AsCa4Cd in P4/mmm by PET-OMat-S (machine-learned potential) → heat of formation -0.51 eV per atom